Simulation summary

Calculations on CaGd₂B₁₀O₁₉ (C2, monoclinic) with r²SCAN yield a Bader volume averaged over Ca sites of 11.5 Å^3, a Bader volume averaged over Gd sites of 14.6 Å^3, a Bader volume averaged over B sites of 1.3 Å^3 and a Bader volume averaged over O sites of 13.6 Å^3.

With r²SCAN, we obtain for Cs₂ZnF₄ (I4/mmm, tetragonal) an energy offset between the first and second valence bands of 0.07 eV.

With r²SCAN, we obtain for Mg₅Rh₆In (Immm, orthorhombic) a N(E_F) of 0.42 per eV per atom.

Calculations on Sn2IF3 (C2221) with HSE yield a computed bandgap of 3.29 eV.